DFT results

Calculations on a (100)-oriented YMgAu2 surface (Fm-3m, cubic) (YMg-terminated, with 2 Au beneath and, on the other side, terminated by 2 Au, with YMg beneath) with r2SCAN yield a mean surface energy of 1.28 J/m² and a mean tensile surface stress averaged over directions of 0.7 N/m.
With r2SCAN, we obtain for the (100) surface of Au2HfAl (Fm-3m) (ending in 2 Au over HfAl and, on the other side, ending in HfAl over 2 Au) a mean surface energy of 1.70 J/m² and a mean tensile surface stress averaged over directions of 1.9 N/m.
Calculations on a (110)-oriented SrLaRh4 surface (F-43m, cubic) (terminated by 2 Rh, with SrLaRh2 beneath and, on the other side, SrLaRh2-terminated, with 2 Rh beneath) with r2SCAN yield a mean surface energy of 1.59 J/m² and a mean tensile surface stress averaged over directions of 1.3 N/m.
Calculations on a (110)-oriented La8Ir5Pd surface (I-4, tetragonal) (Pd-terminated, with Ir beneath and, on the other side, Ir-terminated, with La beneath) with r2SCAN yield a mean surface energy of 0.93 J/m² and a mean tensile surface stress averaged over directions of 0.2 N/m.
With r2SCAN, we obtain for a (111)-oriented half-Heusler HfRhSb surface (Sb-terminated, with Rh beneath and, on the other side, Hf-terminated, with Rh beneath) a mean surface energy of 1.91 J/m² and a mean tensile surface stress averaged over directions of 0.8 N/m.
With r2SCAN, we obtain for a (10-11)-oriented Ti2AlN surface (P63/mmc, hexagonal) (N-terminated, with Al beneath and, on the other side, Al-terminated, with Ti beneath) a mean surface energy of 2.14 J/m² and a mean tensile surface stress averaged over directions of 1.0 N/m.
With r2SCAN+U, we obtain for a (210)-oriented TiGeVO6 surface (P42nm, tetragonal) (terminated by 3 O, with TiGeV beneath and, on the other side, terminated by 3 O, with 3 O, TiGeV and 3 O beneath) a mean surface energy of 1.00 J/m², a filled surface states above valence top of 0.89 eV, an empty surface states below conduction bottom of 0.17 eV and a mean tensile surface stress averaged over directions of 1.2 N/m.
With r2SCAN, we obtain for a (111)-oriented Heusler Co2FeGa surface (terminated by a half-occupied layer of Co, with Fe beneath and, on the other side, terminated by a half-occupied layer of Co, with Ga beneath) a mean surface energy of 2.56 J/m² and a mean tensile surface stress averaged over directions of 1.5 N/m.
With r2SCAN, we obtain for the (011) surface of Hf2TiIr2In3 (Amm2) (ending in half a plane of HfIn over In) a mean surface energy of 1.66 J/m² and a mean tensile surface stress averaged over directions of 1.9 N/m.
Calculations on the (101) surface of Ni3P (I-4) (ending in Ni over Ni and NiP and, on the other side, ending in P over Ni) with r2SCAN yield a mean surface energy of 1.89 J/m² and a mean tensile surface stress averaged over directions of 2.4 N/m.
With r2SCAN, we obtain for a (111)-oriented Ti7VN8 surface (Fm-3m, cubic) (terminated by a half-occupied layer of Ti, with 4 N beneath) a mean surface energy of 3.11 J/m² and a mean tensile surface stress averaged over directions of 0.1 N/m.
With r2SCAN, we obtain for a (10-10)-oriented EuZnSi surface (P63/mmc, hexagonal) (terminated by 2 Eu, with ZnSi beneath and, on the other side, ZnSi-terminated, with ZnSi beneath) a mean surface energy of 1.37 J/m² and a mean tensile surface stress averaged over directions of 0.7 N/m.